DFT results

Calculations on a neutral V_{Te} center (next to 1 Mo and 2 Ta) in TaMo3Se6Te2 [No. 8] (pure-element reservoirs, 24-atom supercell) with HSE (remark: doubtful: it includes the strain energy of another functional's geometry) yield an E_f of 1.8 eV.
Calculations on a neutral B_{i} center in Au3In4 [No. 12] (Au-rich case, periodic cell with 28 atoms) with r²SCAN yield an E_f of 2.8 eV.
Calculations on a neutral V_{As} center (site 4 of 4) in HgGa4As4S [No. 8] (pure-element reservoirs, 30-atom supercell) with r²SCAN yield an E_f of 3.8 eV.
With HSE, we obtain for a neutral vanadium antisite on the Si site (next to 8 Mo and 2 Si) in TaVMo8Si6 [No. 5] (pure-element reservoirs, 32-atom supercell) (remark: doubtful: it includes the strain energy of another functional's geometry) an E_f of 1.6 eV.
Calculations on a neutral V_{Br} center (site 2 of 2) in Cs4HClBr2 [No. 10] (pure-element reservoirs, 32-atom supercell) with r²SCAN yield an E_f of 4.4 eV.
Calculations on a neutral In-on-Y antisite (site 2 of 2) in Y2Sc4InN7 [Imm2] (28-atom cell, from the pure elements) with mBEEF (remark: doubtful: it includes the strain energy of another functional's geometry) yield an E_f of 4.1 eV.
With GGA-PBEsol, we obtain for a neutral Rh_{Y} center (site 1 of 2) in MgY3Ir2RhZn2 [No. 38] (pure-element reservoirs, 36-atom supercell) an E_f of 2.6 eV.
With PET-OMat-S (machine-learned potential), we obtain for a neutral Te_{i} center in Hf2TaSe3Te3 [No. 156] (pure-element reservoirs, 36-atom supercell) (remark: doubtful: it includes the strain energy of another functional's geometry) an E_f of 2.0 eV.
Calculations on a neutral V_{Na} center in a sheet of NaAlP2Se6 (pure-element reservoirs, 40-atom supercell) with GGA-PBEsol yield an E_f of 3.1 eV.
Calculations on a neutral V_{Lu} center in LuRh2 Laves phase (Lu-rich case, periodic cell with 24 atoms) with SevenNet-0 (machine-learned potential) yield an E_f of 3.2 eV.
With r²SCAN+SOC, we obtain for a neutral As_{P} center in In4PAs2Sb [No. 111] (pure-element reservoirs, 32-atom supercell) (remark: doubtful: it includes the strain energy of another functional's geometry) an E_f of -0.1 eV.
With vdW-DF, we obtain for a neutral V_{Na} center (next to 6 Se) in NaZnSeH [No. 166] (pure-element reservoirs, 32-atom supercell) (remark: doubtful: it includes the strain energy of another functional's geometry) an E_f of 2.8 eV.